DFT results

Task: estimate the DFT (r2SCAN) result for Cs$_{2}$PbCl$_{2}$Br$_{2}$(001) (space group No. 139) (thickness t = 8.9 Å).
Answer: ionization energy 5.22 eV

Task: estimate the GFN1-xTB (tight binding) result for As at the Ge position (site 6 of 6) in SnSi$_{6}$CGe$_{6}$ (space group No. 8) (1 of 18 replaced).
Answer: density of states within about 0.4 eV of the Fermi level 0.106 states/eV per atom